Calculated properties

fluorinated m-HfO₂(-111) slab with 18.3 F atoms per nm² of surface, O atom (bonded to O and 3 Hf of the surface) of adsorbed atomic O, coverage 0.76 per nm² by HSE06 ΔSCF on r²SCAN+rVV10 geometries (remark: its lab check passed, but had no case like this; the surface is metastable, as it has a lower form; a bond of the surface opens; less sure, as electrons probably drifted into a level that the hole pulls down) → E_B(O 1s) (adsorbate-free surface E_vac = 0, calibrated to one experimental line) 540.68 eV, O 1s binding energy shift relative to the substrate peak 2.73 eV
α-cristobalite SiO₂(101) surface with 4.9 single silanol groups per nm², surface O atom (bonded to H and Si, and to Y of the adsorbate; donating an H bond to O; 0.1 Å below the adsorbate-free surface's top heavy atom) beside the adsorbed product of the step O-H* + Y(MeCp)3 → O-Y(MeCp)2* + MeCpH, coverage 0.61 per nm² by r²SCAN ΔSCF on r²SCAN+rVV10 geometries (remark: its lab check passed, but had no case like this; the product may have lower forms) → E_B(O 1s) (adsorbate-free surface E_vac = 0, calibrated to one experimental line) 539.07 eV, O 1s binding energy shift relative to the substrate peak 1.10 eV, O 1s core-level shift excluding final-state screening, relative to the same line of the substrate 1.02 eV, final-state contribution to the O 1s core-level shift relative to the substrate peak 0.08 eV